First-principles data

compound	space group	system	method	remark	result
C6H18Cr2N12	R-3	[1-100] axis strained uniaxially by -1.6%	rVV10	-	volume 10.1 Å³/atom
SmInTeSe	R3m	-	PBEsol+SOC	-	net magnetic moment 1.35 μB/atom
ThCu2Sb2	P-3m1	(0001) plane strained biaxially by +1.5%	SevenNet-l3i5 (machine-learned potential)	-	volume 24.4 Å³/atom
Sc2ZrNiCu2Al3	Amm2	-	r²SCAN	-	lattice constant a 3.558 Å; lattice constant b 11.98 Å; lattice constant c 6.859 Å; density 5.087 g/cm³; mean distance to the nearest neighbour 2.590 Å; shortest distance from Sc to its first shell of neighbours 2.737 Å
CrSn2	P6222	(0001) plane strained biaxially by -0.75%	optB88-vdW	-	net magnetic moment 0.79 μB/atom
strontium orthogermanate (Sr2GeO4)	Fddd	-	HSE	-	computed smallest direct gap 5.322 eV
Ir2SbAsS2	P21	applied [100]–[010] shear of +2.25%	GGA-PBEsol	-	hole mass (harmonic mean over directions) 0.475 m_e; energy relative to the unstrained cell 2.363 meV/atom; shear stress 1.954 GPa
GaBiSe2	C2/c	-	r²SCAN	-	formation energy -0.38 eV/atom
SrMgSn2O6	R3	in the MgCdSn2O6 lattice	GGA-PBEsol	-	mean electron effective mass 0.31 m_e
CsErO2	R-3m	-	MACE-MPA-0 (machine-learned potential)	-	formation energy -2.78 eV/atom
Hf2NbSe6	C2/m	-	TM	doubtful: it includes the strain energy of another functional's geometry	formation energy -1.17 eV/atom
α-tetrafluoromethane	-	-	rVV10	-	computed band gap 9.01 eV
TaNiAgAl	F-43m	-	SCAN	-	density of states within about 0.2 eV of the Fermi level 0.465 states/eV per atom; mean Fermi velocity 4.698 10⁵ m/s
Cd5SnSe4Te2	Pmm2	in the Hg5SnSe4Te2 lattice	DFT-LDA	-	computed band gap 0.00 eV
WMoSi4C6	P3m1	-	SevenNet-0 (machine-learned potential)	-	shear modulus (Hill average) 69.45 GPa; Young's modulus (Hill average) 188.1 GPa; elastic constant C11 297.8 GPa; elastic constant C12 141.9 GPa; elastic constant C13 172.1 GPa; elastic constant C33 403.4 GPa
Cr2Au3Cu	P4/mmm	in the Cr2Co3Cu lattice	GGA-PBEsol	-	net magnetic moment 0.00 μB/atom
Zn4MnSe4Te	I-4	on the lattice of Cd4MnSe4Te	PET-OMat-S (machine-learned potential)	-	bulk modulus 21 GPa
Sc6AsS4	Cmcm	-	r²SCAN	without LO-TO splitting	highest zone-center phonon frequency 393 cm-1
LaGa2	P6/mmm	-	HISS	without LO-TO splitting	highest zone-center phonon frequency 256 cm-1
LuNb2Al4	I4/mmm	-	r²SCAN	-	formation energy -0.47 eV/atom
CuAlF4	P-43m	pressurized to 2 GPa	DFT-LDA	-	mean electron effective mass 0.51 m_e
Ga6InP6Sb	R3m	-	HSE	doubtful: it includes the strain energy of another functional's geometry	formation energy -0.39 eV/atom
Pb2Hf7O16	R-3	-	GGA-PBEsol	-	mean electron effective mass 0.78 m_e
NbPdSi	Pnma	(001) plane strained biaxially by -1%	GGA-PBEsol	-	volume 14.7 Å³/atom
Ga8P7Sb	I-42m	-0.8% biaxial strain in the (001) plane	PET-OMAD-S (machine-learned potential)	-	energy relative to the unstrained cell 0.997 meV/atom; mean in-plane stress, positive in tension -0.960 GPa
VCoGe	P4/nmm	-	DFT-LDA	-	formation energy -0.14 eV/atom
YLuMg2P2O2	P2/m	-	GGA-PBEsol	-	onset of strong absorption (10 per μm) 3.254 eV; reflectance at 589 nm 26.04 %; refractive index at 589 nm 3.084; extinction coefficient at 589 nm 0.007; refractive index at 193 nm 1.359; extinction coefficient at 193 nm 1.980
CI3F3Si	C2/m	-	SevenNet-l3i5+D3(BJ) (machine-learned potential)	doubtful: it relaxed to a cell whose proportions differ from the given one's by over 8%	volume 27.9 Å³/atom
Zr2PdNiCu2In2	P-4m2	-	HISS	-	density of states within about 0.2 eV of the Fermi level 0.269 states/eV per atom
ZnSnSb2	I-42d	+3% uniaxial strain along [100], other dimensions held	r²SCAN	-	energy relative to the unstrained cell 6.166 meV/atom; uniaxial stress, positive in tension 2.027 GPa
B2PAs	R3m	(10-10) plane strained biaxially by +2.4%	GLLB-SC	-	mean electron effective mass 0.30 m_e
SbInF6	R-3	-2.25% biaxial strain in the (0001) plane, other dimensions held	r²SCAN	-	energy relative to the unstrained cell 3.133 meV/atom; mean in-plane stress, positive in tension -0.785 GPa